At the DFT (r2SCAN) level, Sn2PbCd3Se4Te2 (C2, no. 5) (remark: doubtful: the cell and its end members may not have kept one structure) shows an energy relative to the composition-weighted average of Pb2SnSe2Te and Cd2SnSe2Te in their Immm forms of 7.117 meV per atom.
According to r²SCAN+SOC, SnPbCdSe2Te (Imm2, no. 44) (remark: doubtful: it includes the strain energy of another functional's geometry) has an energy relative to the composition-weighted average of Pb2SnSe2Te and Cd2SnSe2Te in their Immm forms of 8.478 meV per atom.